Crystal & Symmetry & Case & Functional & Remark & Result \\
\hline
AlN(10-10) with one NH2 on each surface Al atom and one H on each surface N atom & - & N atom (in CH5AlN; bonded to 2 H and Al; accepting 2 H bonds from N, donating an H bond to N) of the adsorbed product of the step N-AlMe2* + NH3 → N-AlMe(NH2)* + CH4 (earlier: AlMe3 monomer binds at N-H and loses Me as CH4), surface coverage 1.08 nm⁻² & r2SCAN ΔSCF on r2SCAN+rVV10 geometries & not checked against measurements; the product may have lower forms & ΔEB(N 1s) relative to N bound to 3 H in NH3(g) -3.80 eV; initial-state N 1s chemical shift referenced to N bonded to 3 H atoms in the free NH3 molecule -1.29 eV; core-hole screening part of the N 1s CLS relative to N coordinated to 3 H in an isolated NH3 molecule -2.51 eV \\
pristine p(2×2)-reconstructed Si(100) with buckled dimers & - & N atom (in C4H10N; bonded to 2 C, and to Si of the surface) of reacted SiH3(NEt2) (split into SiH3 (on Si) and C4H10N (on Si)), surface coverage 0.85 nm⁻² & r2SCAN ΔSCF on r2SCAN+rVV10 geometries & not checked against measurements; other products may be lower & core-level N 1s binding-energy shift (relative to N bonded to 2 C and Si in gaseous SiH3(NEt2)) -0.99 eV; initial-state part of the N 1s shift (relative to N bonded to 2 C and Si in gaseous SiH3(NEt2)) 1.00 eV; final-state (screening) part of the N 1s shift (relative to N bonded to 2 C and Si in gaseous SiH3(NEt2)) -1.99 eV \\
bare (-111) surface of monoclinic ZrO2 & - & N atom (in C9H24HfN3; bonded to 2 C and Hf) of the adsorbed product of the step Hf(NEtMe)4 → Hf(NEtMe)3* + NEtMe*, surface coverage 0.75 nm⁻² & r2SCAN ΔSCF on r2SCAN+rVV10 geometries & not checked against measurements; the product may have lower forms & change in N 1s binding energy from its value for N bonded to 2 C and one Hf in tetrakis(ethylmethylamido)hafnium(IV) vapour 0.06 eV; ΔBE_initial-state(N 1s) vs. N bonded to 2 C and Hf in Hf(NEtMe)4(g) 1.00 eV; screening contribution to the N 1s binding energy shift with respect to N bound to 2 C and Hf in gaseous TEMAH -0.94 eV \\
bare amorphous InGaZnO4 substrate & - & N atom (bonded to 2 C, and to Zn of the surface) of intact adsorbed pyridine, surface coverage 0.86 nm⁻² & HSE06 ΔSCF on r2SCAN+rVV10 geometries & not checked against measurements; one small patch, and a learned potential made the glass & core-level N 1s binding-energy shift (relative to N bonded to 2 C in gaseous pyridine) 1.52 eV \\
bare Ru(0001) & - & N atom (in C2H6N; bonded to 2 C, and to 2 Ru of the surface) of reacted Ta(NMe2)5 (split into C8H24N4Ta (on Ru) and C2H6N (on Ru)), coverage 0.99 per nm² & PBEsol ΔSCF on r2SCAN+rVV10 geometries & not checked against measurements; other products may be lower & ΔBE(N 1s) vs. the mean BE of inequivalent N atoms bonded to 2 C and Ta in Ta(NMe2)5(g), after adding the work function Φ of the adsorbate-free surface 0.90 eV \\
hydroxylated monoclinic HfO2(-111), with 2.3 terminal OH and 2.3 bridging OH per nm² & - & N atom (in C9H24HfN3; bonded to 2 C and Hf) of the adsorbed product of the step O-H* + Hf(NEtMe)4 → O-Hf(NEtMe)3* + HNEtMe, coverage 0.76 per nm² & PBEsol ΔSCF on r2SCAN+rVV10 geometries & not checked against measurements; the product may have lower forms & change in N 1s binding energy from its value for N bonded to 2 C and one Hf in tetrakis(ethylmethylamido)hafnium(IV) vapour -0.22 eV \\
pristine TiN (100) facet & - & N atom (bonded to N and 5 Ti of the surface) of adsorbed atomic N, surface coverage 0.86 nm⁻² & PBEsol ΔSCF on r2SCAN+rVV10 geometries & not checked against measurements; a bond of the surface opens & EB(N 1s) + Φ(adsorbate-free surface) − EB(N 1s of N bonded to 3 H in gas-phase NH3) -4.06 eV \\
Si3N4 on the polar faces of Al0.25Ga0.75N & - & N atom (bonded to 1 Si at 1.91 Å and 3 Ga at 1.97 to 2.17 Å; 5.1 Å from the defect's centre; 0.6 Å into the Al0.25Ga0.75N from the interface at the N face (000-1) of Al0.25Ga0.75N) at an N vacancy (charge +3; 2.3 Å into the amorphous Si3N4 from the interface at the N face (000-1) of Al0.25Ga0.75N) in a stack & PBEsol ΔSCF on HSE06 geometries & atoms' shifts narrowly missed their lab check; one small model of the interface; includes a wider rearrangement of the stack & N 1s binding energy shift with respect to the same atom without the defect 1.97 eV; N 1s core-level shift in the initial-state approximation, with respect to the same atom in the absence of the defect 2.11 eV; core-hole screening contribution to the N 1s shift with respect to the same atom in the absence of the defect -0.14 eV \\
adsorbate-free Mo (110) facet & - & N atom (bonded to H, C and N, and to Mo of the surface) of intact adsorbed benzotriazole, surface coverage 0.89 nm⁻² & r2SCAN ΔSCF on r2SCAN+rVV10 geometries & not checked against measurements & core-level N 1s binding-energy shift (relative to N bonded to H, C and N in gaseous benzotriazole, after adding the adsorbate-free surface's work function) -1.74 eV; initial-state part of the N 1s shift (relative to N bonded to H, C and N in gaseous benzotriazole, after adding the adsorbate-free surface's work function) 1.06 eV; final-state (screening) part of the N 1s shift (relative to N bonded to H, C and N in gaseous benzotriazole, after adding the adsorbate-free surface's work function) -2.80 eV \\
dried amorphous SiO2, with strained, exposed Si and 1.4 free OH per nm² & - & N atom (bonded to H and 2 C, and to Si of the surface) of intact adsorbed HNMe2, coverage 0.69 per nm² & r2SCAN ΔSCF on r2SCAN+rVV10 geometries & not checked against measurements; one small patch, and a learned potential made the glass; the surface is metastable, as it has a lower form & core-level N 1s binding-energy shift (relative to N bonded to H and 2 C in gaseous HNMe2) 2.60 eV; initial-state part of the N 1s shift (relative to N bonded to H and 2 C in gaseous HNMe2) 3.74 eV; final-state (screening) part of the N 1s shift (relative to N bonded to H and 2 C in gaseous HNMe2) -1.14 eV \\
pristine GaN (10-10) facet & - & N atom (in C2H6N; bonded to 2 C, and to Ga of the surface) of the adsorbed product of the step SiMe3(NMe2) → SiMe3* + NMe2*, surface coverage 1.01 nm⁻² & HSE06 ΔSCF on r2SCAN+rVV10 geometries & not checked against measurements; the product may have lower forms & XPS chemical shift of N 1s with respect to N bonded to 2 C and one Si in gaseous (dimethylamino)trimethylsilane -1.53 eV \\
Si3N4/GaN structure with polar interfaces & - & N atom (bonded to 4 Ga at 1.94 to 1.97 Å; 5.9 Å into the GaN from the interface at the N face (000-1) of GaN) in a stack & r2SCAN ΔSCF on HSE06 geometries & atoms' shifts narrowly missed their lab check; one small model of the interface & N 1s XPS peak shift toward higher binding energy from the average position inside the GaN 0.01 eV \\
c-In2O3 & - & complex of In-site Ga and O-site N (Ga_In–N_O), charge -1, on the In site with 6 O at 2.18 Å, atom: N with 1 Ga at 1.98 Å and 3 In at 2.11 to 2.17 Å, part of the defect & r2SCAN ΔSCF & such values missed their lab check & N 1s XPS chemical shift vs. N on the O site (q = -1) 0.02 eV; initial-state component of the N 1s XPS chemical shift, referenced to nitrogen substituting for oxygen in the -1 charge state -0.01 eV; final-state relaxation contribution to the N 1s BE shift (reference: N on the O sublattice at charge -1) 0.03 eV \\
bare NiAl(110) & - & N atom (bonded to N, and to Al and 2 Ni of the surface) of intact adsorbed N2O, coverage 1.08 per nm² & r2SCAN ΔSCF on r2SCAN+rVV10 geometries & not checked against measurements; at best metastable, as a reacted form is lower & ΔBE(N 1s) relative to N-bonded N in N2O gas, after adding the adsorbate-free surface work function Φ -5.64 eV; initial-state contribution to the N 1s core-level shift relative to N bonded to N in gas-phase N2O (work function of the adsorbate-free surface added) -0.57 eV; core-hole screening component of the N 1s XPS shift relative to N-bonded N in gaseous N2O after adding the work function of the surface without the adsorbate -5.07 eV \\
pristine RuAl (110) facet & - & N atom (bonded to 2 C and Si, and to Ru of the surface; one of 2 alike) of intact adsorbed SiMe2(NMe2)2, surface coverage 1.00 nm⁻² & PBEsol ΔSCF on r2SCAN+rVV10 geometries & not checked against measurements; the hole is probably overscreened in this small cell & N 1s XPS chemical shift vs. N bonded to 2 C and Si in BDMADMS vapor with the adsorbate-free surface's work function added 0.75 eV \\
Si3N4 with an overlayer of SiO2 (model 2) & - & N atom (bonded to 1 H at 1.01 Å and 2 Si at 1.72 to 1.74 Å; 3.6 Å into the amorphous Si3N4 from the interface) in a stack & HSE06 ΔSCF & atoms' shifts narrowly missed their lab check; one small model of the interface & core-level shift (CLS) of N 1s from its mean binding energy at interior sites of the amorphous Si3N4 0.23 eV \\
adsorbate-free W (110) facet & - & N atom (in C6H18HfN3; bonded to 2 C and Hf) of the adsorbed product of the step Hf(NMe2)4 → Hf(NMe2)3* + NMe2*, surface coverage 0.88 nm⁻² & RPBE ΔSCF on r2SCAN+rVV10 geometries & not checked against measurements; the product may have lower forms; the hole is probably overscreened in this small cell; a charge-transfer final state, so the main line may lie higher & ΔBE(N 1s) vs. N bonded to 2 C and Hf in Hf(NMe2)4(g) after adding Φ of the adsorbate-free surface -0.09 eV \\
diamond (C) & - & complex of N on a lattice site and N on a lattice site (N_C–N_C), charge 0, atom: N with 3 C at 1.44 to 1.45 Å, part of the defect & r2SCAN ΔSCF & such values missed their lab check & N 1s XPS chemical shift vs. N on the C site (q = +1) -4.21 eV; initial-state component of the N 1s XPS chemical shift, referenced to nitrogen substituting for carbon in the +1 charge state -4.92 eV; final-state relaxation contribution to the N 1s BE shift (reference: N on the C sublattice at charge +1) 0.71 eV \\
beta-Si3N4 & P6_3/m, hexagonal & nitrogen–silicon divacancy (V_N–V_Si), charge -3, on the N site with 3 Si at 1.73 Å, atom: N with 2 Si at 1.61 to 1.62 Å, 1.9 Å from the defect & PBEsol ΔSCF on r2SCAN geometries & such values missed their lab check & ΔEB(N 1s) relative to the same site in the perfect lattice -3.90 eV; N 1s BE shift referenced to the mean over N sites in the pristine host -3.80 eV \\
bare Ir(111) & - & N atom (in C6H18N3Sn; bonded to 2 C and Sn) of reacted Sn(NMe2)4 (split into C6H18N3Sn (on Ir) and C2H6N (on Ir)), coverage 0.98 per nm² & r2SCAN ΔSCF on r2SCAN+rVV10 geometries & not checked against measurements; other products may be lower; the hole is probably overscreened in this small cell; a charge-transfer final state, so the main line may lie higher & N 1s core-electron binding energy shift (ΔCEBE) relative to N attached to 2 C and one Sn in gaseous TDMASn, corrected by adding the work function of the surface without adsorbates 0.22 eV; final-state (screening) part of the N 1s shift (relative to N bonded to 2 C and Sn in gaseous Sn(NMe2)4, after adding the adsorbate-free surface's work function) -1.81 eV \\
SiO2/GaN structure with polar interfaces & - & N atom (bonded to 1 Si at 1.89 Å and 3 Ga at 1.92 to 2.06 Å; 3.0 Å from the defect's centre; 0.3 Å into the GaN from the interface at the N face (000-1) of GaN) at interstitial H (charge +1; 2.5 Å into the GaN from the interface at the N face (000-1) of GaN) in a stack & HSE06 ΔSCF & atoms' shifts narrowly missed their lab check; one small model of the interface & N 1s core-level shift (CLS) from the mean binding energy inside the GaN in the absence of the defect 1.26 eV \\
a-Al2O3 (7.2 OH/nm²) & - & N atom (in a molecule with no bond to the surface; bonded to H and 2 C; donating an H bond to O) of intact adsorbed pyrrole, surface coverage 0.90 nm⁻² & HSE06 ΔSCF on r2SCAN+rVV10 geometries & not checked against measurements; one small patch, and a learned potential made the glass; the surface is metastable, as it has a lower form; a bond of the surface opens & core-level N 1s binding-energy shift (relative to N bonded to H and 2 C in gaseous pyrrole) -1.34 eV \\
clean anatase TiO2(101) & - & N atom (in C6H18HfN3; bonded to 2 C and Hf) of the adsorbed product of the step Hf(NMe2)4 → Hf(NMe2)3* + NMe2*, surface coverage 0.86 nm⁻² & HSE06 ΔSCF on r2SCAN+rVV10 geometries & not checked against measurements; the product may have lower forms & N 1s XPS peak shift in binding energy, with N bonded to 2 C and one Hf in vapor-phase Hf(NMe2)4 set to zero 0.32 eV \\
amorphous Al2O3 on amorphous Si3N4 & - & N atom (bonded to 3 Si at 1.68 to 1.75 Å; 3.9 Å into the amorphous Si3N4 from the interface) in a stack & PBEsol ΔSCF on HSE06 geometries & atoms' shifts narrowly missed their lab check; one small model of the interface & core-level shift (CLS) of N 1s from its mean binding energy at interior sites of the amorphous Si3N4 0.13 eV; N 1s BE shift due to initial-state effects, relative to the average BE inside the a-Si3N4 layer 0.22 eV; final-state (relaxation) component of the N 1s chemical shift referenced to the mean peak position inside the amorphous Si3N4 -0.09 eV \\